Computed values

| compound | space group | system | theory | mean atomic volume [A^3/atom] |
|---|---|---|---|---|
| quaternary Heusler MnFeCoGa | F-43m | +1.5% biaxial strain in the (001) plane | DFT-r2SCAN | 12 |
| chalcopyrite CdSnP₂ | I4̄2d | +3% biaxial strain in the (001) plane | DFT-r2SCAN | 26 |